Relaxed structures from a DFT study of F on O's site next to interstitial H in MgO (Fm-3m)

They can include metastable forms, forms that only their symmetry keeps from distorting, and reference structures, such as a clean host or a free molecule. Many lattices were held, and may come from another functional. Learned potentials proposed many of the starting structures, and made any amorphous part.

A supercell with the defect (1 F, 1 H, 39 Mg and 38 O atoms), relaxed in r2SCAN:
79
Lattice="-6.3057 4.2038 -6.3057 4.2038 6.3057 -6.3057 6.3057 -4.2038 -6.3057" pbc="T T T"
O 4.172 6.321 -16.789
Mg 2.101 4.209 -14.719
O 4.208 4.234 -14.717
Mg 6.328 4.222 -14.716
O 2.093 6.292 -14.707
O -0.012 2.109 -12.618
Mg 2.099 2.086 -12.607
O 4.205 2.074 -12.641
Mg 6.304 2.1 -12.623
O 8.405 2.106 -12.6
Mg 10.487 2.11 -12.588
Mg 0.024 4.203 -12.63
O 2.125 4.192 -12.633
Mg 4.212 4.208 -12.609
O 6.308 4.211 -12.605
O 0 6.298 -12.618
Mg 2.102 6.284 -12.587
Mg 0.011 8.419 -12.621
Mg -2.082 4.227 -10.647
O 0.067 4.199 -10.577
O -2.108 6.373 -10.577
Mg 2.075 0.003 -10.489
O 4.204 -0.006 -10.494
Mg 6.31 -0.006 -10.512
O 8.399 0.004 -10.51
O -2.109 2.133 -10.485
Mg -0.005 2.118 -10.509
O 2.106 2.105 -10.498
Mg 4.203 2.098 -10.51
O 6.302 2.088 -10.524
Mg 8.396 2.104 -10.505
Mg 2.121 4.198 -10.532
O 4.202 4.198 -10.526
Mg 6.301 4.198 -10.5
Mg 0.005 6.312 -10.516
O 2.117 6.285 -10.491
Mg -2.099 8.43 -10.536
O 0 8.416 -10.503
F -1.665 4.641 -8.848
O 4.22 -2.087 -8.405
Mg 6.313 -2.097 -8.407
Mg -0.009 0.007 -8.403
O 2.091 0.004 -8.405
Mg 4.204 -0.001 -8.413
O 6.315 -0.005 -8.413
Mg -2.143 2.017 -8.368
O -0.029 2.131 -8.404
Mg 2.103 2.09 -8.406
O 4.183 2.079 -8.413
Mg 6.281 2.081 -8.409
O 6.213 4.111 -8.433
Mg -4.288 4.167 -8.369
Mg 0.134 4.224 -8.429
O 2.127 4.2 -8.404
Mg 4.188 4.184 -8.412
O -4.171 6.281 -8.406
Mg 2.12 6.324 -8.405
O 4.193 6.308 -8.406
Mg -2.079 6.441 -8.43
O 0.067 6.372 -8.401
H -2.756 3.552 -7.752
Mg 4.202 -2.105 -6.313
O 0.013 -0.007 -6.303
Mg 2.093 0.003 -6.312
O 4.201 0.003 -6.337
Mg -0.012 2.097 -6.298
O 2.091 2.101 -6.312
Mg 4.206 2.129 -6.326
O -0.023 4.2 -6.334
Mg 2.106 4.202 -6.295
O 4.191 4.219 -6.316
O -2.078 2.008 -6.211
O -4.298 4.227 -6.211
Mg -2.14 4.164 -6.218
Mg 0.004 0 -4.205
O 2.13 -0.001 -4.18
Mg -2.098 2.077 -4.183
O 0.019 2.101 -4.192
Mg 2.116 2.101 -4.204

A supercell with the defect (1 F, 1 H, 39 Mg and 38 O atoms), relaxed in HSE06:
79
Lattice="-6.3057 4.2038 -6.3057 4.2038 6.3057 -6.3057 6.3057 -4.2038 -6.3057" pbc="T T T"
O 4.172 6.321 -16.789
Mg 2.101 4.209 -14.719
O 4.208 4.233 -14.717
Mg 6.328 4.222 -14.716
O 2.093 6.292 -14.708
O -0.012 2.109 -12.618
Mg 2.099 2.087 -12.606
O 4.205 2.074 -12.641
Mg 6.304 2.1 -12.623
O 8.405 2.105 -12.601
Mg 10.487 2.109 -12.588
Mg 0.024 4.203 -12.63
O 2.125 4.192 -12.633
Mg 4.212 4.208 -12.609
O 6.308 4.211 -12.605
O 0 6.298 -12.618
Mg 2.102 6.284 -12.587
Mg 0.012 8.42 -12.621
Mg -2.082 4.226 -10.649
O 0.067 4.199 -10.577
O -2.108 6.373 -10.577
Mg 2.075 0.003 -10.489
O 4.205 -0.005 -10.494
Mg 6.31 -0.006 -10.512
O 8.4 0.004 -10.51
O -2.109 2.133 -10.485
Mg -0.004 2.118 -10.509
O 2.106 2.105 -10.498
Mg 4.203 2.099 -10.51
O 6.302 2.088 -10.525
Mg 8.396 2.104 -10.506
Mg 2.121 4.198 -10.532
O 4.202 4.198 -10.527
Mg 6.301 4.198 -10.5
Mg 0.004 6.312 -10.516
O 2.118 6.285 -10.491
Mg -2.098 8.43 -10.536
O 0 8.416 -10.503
F -1.667 4.638 -8.846
O 4.221 -2.087 -8.406
Mg 6.313 -2.097 -8.407
Mg -0.009 0.007 -8.403
O 2.091 0.004 -8.405
Mg 4.204 -0.001 -8.413
O 6.315 -0.005 -8.413
Mg -2.142 2.016 -8.369
O -0.029 2.131 -8.404
Mg 2.103 2.09 -8.406
O 4.183 2.078 -8.413
Mg 6.281 2.081 -8.409
O 6.213 4.11 -8.433
Mg -4.29 4.168 -8.37
Mg 0.135 4.223 -8.428
O 2.128 4.2 -8.404
Mg 4.188 4.184 -8.412
O -4.171 6.281 -8.406
Mg 2.12 6.324 -8.406
O 4.193 6.308 -8.407
Mg -2.08 6.442 -8.43
O 0.067 6.372 -8.401
H -2.755 3.552 -7.751
Mg 4.202 -2.105 -6.313
O 0.013 -0.007 -6.303
Mg 2.092 0.003 -6.312
O 4.2 0.003 -6.337
Mg -0.012 2.097 -6.298
O 2.09 2.101 -6.312
Mg 4.207 2.129 -6.326
O -0.023 4.2 -6.334
Mg 2.106 4.201 -6.295
O 4.191 4.219 -6.316
O -2.078 2.008 -6.211
O -4.299 4.228 -6.21
Mg -2.138 4.165 -6.216
Mg 0.004 0 -4.206
O 2.13 -0.001 -4.18
Mg -2.098 2.077 -4.183
O 0.02 2.101 -4.192
Mg 2.116 2.101 -4.204

A supercell with the defect (1 F, 1 H, 39 Mg and 38 O atoms), relaxed in PBEsol:
79
Lattice="-6.3057 4.2038 -6.3057 4.2038 6.3057 -6.3057 6.3057 -4.2038 -6.3057" pbc="T T T"
O 4.172 6.321 -16.789
Mg 2.101 4.209 -14.719
O 4.208 4.235 -14.717
Mg 6.327 4.222 -14.716
O 2.093 6.291 -14.708
O -0.012 2.11 -12.618
Mg 2.099 2.088 -12.606
O 4.205 2.076 -12.64
Mg 6.305 2.101 -12.622
O 8.405 2.105 -12.601
Mg 10.488 2.11 -12.589
Mg 0.023 4.203 -12.631
O 2.124 4.192 -12.632
Mg 4.212 4.208 -12.609
O 6.308 4.211 -12.606
O 0 6.298 -12.618
Mg 2.102 6.283 -12.587
Mg 0.015 8.422 -12.624
Mg -2.084 4.225 -10.649
O 0.063 4.199 -10.574
O -2.108 6.37 -10.574
Mg 2.076 0.004 -10.488
O 4.205 -0.005 -10.493
Mg 6.31 -0.006 -10.512
O 8.401 0.004 -10.51
O -2.108 2.132 -10.487
Mg -0.003 2.116 -10.51
O 2.106 2.106 -10.498
Mg 4.204 2.1 -10.51
O 6.302 2.088 -10.525
Mg 8.396 2.104 -10.506
Mg 2.12 4.198 -10.531
O 4.202 4.199 -10.526
Mg 6.301 4.198 -10.501
Mg 0.003 6.311 -10.516
O 2.116 6.284 -10.491
Mg -2.097 8.43 -10.536
O 0 8.416 -10.503
F -1.676 4.63 -8.838
O 4.22 -2.088 -8.405
Mg 6.313 -2.097 -8.407
Mg -0.009 0.007 -8.402
O 2.091 0.004 -8.405
Mg 4.204 -0.001 -8.413
O 6.315 -0.005 -8.413
Mg -2.138 2.017 -8.373
O -0.027 2.13 -8.404
Mg 2.103 2.09 -8.406
O 4.184 2.079 -8.413
Mg 6.282 2.08 -8.409
O 6.215 4.112 -8.435
Mg -4.288 4.172 -8.374
Mg 0.134 4.222 -8.427
O 2.129 4.2 -8.404
Mg 4.189 4.185 -8.412
O -4.172 6.283 -8.406
Mg 2.119 6.323 -8.405
O 4.192 6.309 -8.407
Mg -2.081 6.441 -8.428
O 0.063 6.369 -8.4
H -2.762 3.546 -7.744
Mg 4.202 -2.106 -6.313
O 0.013 -0.007 -6.303
Mg 2.093 0.003 -6.312
O 4.201 0.004 -6.339
Mg -0.011 2.097 -6.298
O 2.091 2.101 -6.311
Mg 4.207 2.129 -6.326
O -0.022 4.2 -6.333
Mg 2.107 4.202 -6.295
O 4.193 4.219 -6.317
O -2.076 2.009 -6.212
O -4.297 4.23 -6.211
Mg -2.135 4.169 -6.216
Mg 0.003 0 -4.206
O 2.13 -0.001 -4.181
Mg -2.099 2.077 -4.182
O 0.019 2.101 -4.192
Mg 2.116 2.102 -4.205

A supercell with the defect (1 F, 1 H, 39 Mg and 38 O atoms), relaxed in RPBE:
79
Lattice="-6.3057 4.2038 -6.3057 4.2038 6.3057 -6.3057 6.3057 -4.2038 -6.3057" pbc="T T T"
O 4.172 6.323 -16.789
Mg 2.102 4.208 -14.721
O 4.209 4.237 -14.718
Mg 6.327 4.223 -14.717
O 2.093 6.292 -14.708
O -0.013 2.112 -12.618
Mg 2.098 2.089 -12.606
O 4.205 2.075 -12.642
Mg 6.304 2.1 -12.623
O 8.404 2.105 -12.602
Mg 10.488 2.11 -12.59
Mg 0.022 4.205 -12.632
O 2.123 4.192 -12.633
Mg 4.213 4.208 -12.61
O 6.309 4.21 -12.607
O 0.001 6.3 -12.619
Mg 2.103 6.283 -12.589
Mg 0.02 8.428 -12.629
Mg -2.082 4.226 -10.649
O 0.058 4.202 -10.57
O -2.105 6.367 -10.57
Mg 2.077 0.005 -10.488
O 4.205 -0.005 -10.495
Mg 6.31 -0.006 -10.515
O 8.402 0.004 -10.511
O -2.108 2.134 -10.486
Mg -0.004 2.117 -10.51
O 2.105 2.108 -10.497
Mg 4.204 2.099 -10.512
O 6.303 2.087 -10.527
Mg 8.396 2.106 -10.505
Mg 2.121 4.199 -10.531
O 4.203 4.199 -10.528
Mg 6.302 4.198 -10.502
Mg 0.006 6.314 -10.519
O 2.117 6.284 -10.49
Mg -2.096 8.432 -10.536
O 0.001 8.417 -10.505
F -1.699 4.607 -8.815
O 4.22 -2.089 -8.405
Mg 6.315 -2.098 -8.407
Mg -0.009 0.01 -8.402
O 2.091 0.005 -8.405
Mg 4.205 -0.001 -8.415
O 6.315 -0.006 -8.415
Mg -2.139 2.025 -8.372
O -0.029 2.133 -8.404
Mg 2.103 2.092 -8.406
O 4.184 2.079 -8.414
Mg 6.284 2.08 -8.411
O 6.214 4.11 -8.441
Mg -4.279 4.172 -8.374
Mg 0.133 4.223 -8.428
O 2.13 4.202 -8.404
Mg 4.19 4.186 -8.414
O -4.169 6.281 -8.406
Mg 2.12 6.323 -8.406
O 4.195 6.309 -8.407
Mg -2.08 6.441 -8.43
O 0.059 6.365 -8.403
H -2.787 3.519 -7.718
Mg 4.202 -2.105 -6.313
O 0.015 -0.007 -6.303
Mg 2.095 0.003 -6.311
O 4.202 0.005 -6.341
Mg -0.01 2.097 -6.297
O 2.092 2.102 -6.311
Mg 4.209 2.131 -6.327
O -0.023 4.2 -6.335
Mg 2.107 4.202 -6.295
O 4.195 4.22 -6.317
O -2.071 2.007 -6.21
O -4.299 4.235 -6.21
Mg -2.136 4.168 -6.225
Mg 0.006 0 -4.206
O 2.133 -0.001 -4.18
Mg -2.097 2.079 -4.182
O 0.021 2.101 -4.191
Mg 2.117 2.102 -4.205
